1. adsorbate-free TiN(100) paired with non-crystalline HfO2 bearing 6.7 OH per square nanometre, initial uptake of tetrakis(dimethylamido)hafnium after the inhibitor (dimethylamino)trimethylsilane (100 Pa; a full layer wherever it stays), under 10 Pa of precursor: transition-state theory on rev-vdW-DF2//r2SCAN+rVV10 (no better than guessing on published processes) (remark: this method missed its lab check on sticking probabilities; first steps on ideal surfaces, not a film's selectivity; one patch of a glass that a learned potential made; the limits are for a further step that takes 1 s or no time; this approach missed its lab check on selectivity; uptake on HfO2 is rough; uptake on TiN(100) may be too high) lower-bound log₁₀ uptake-rate ratio, TiN(100)/HfO2, at 150 °C 7.3, lower-bound log₁₀ uptake-rate ratio, TiN(100)/HfO2, at 250 °C 8.0, upper limit of log10 of the uptake rate on TiN(100) over that on HfO2 at 150 °C 20.2, upper limit of log10 of the uptake rate on TiN(100) over that on HfO2 at 250 °C 18.4